DFT results

With r²SCAN, we obtain for Ti2Nb4Al4C9 (R-3m) an E_form of -0.52 eV atom⁻¹.

With r²SCAN, we obtain for tetragonal Bi4MgLa2 (P-4m2, no. 115) an E_form of -0.80 eV atom⁻¹.

With r2SCAN+rVV10, we obtain for monoclinic Li4GeO4 (C2, no. 5) an E_form of -2.13 eV atom⁻¹.

Calculations on orthorhombic CrMg2F6 (Pmn21, no. 31) with r2SCAN+rVV10 yield an E_form of -3.46 eV atom⁻¹.

With HSE06, we obtain for monoclinic BaGeH3 (C2/m, no. 12) an E_form of -0.34 eV atom⁻¹.

Calculations on β-Eu2SiO4 with r²SCAN yield an E_form of -3.23 eV atom⁻¹.

With r²SCAN, we obtain for AcNiF7 (P21) an E_form of -2.97 eV atom⁻¹.

With r²SCAN, we obtain for tetragonal Tc2Np (I41/amd, no. 141) an E_form of -0.06 eV atom⁻¹.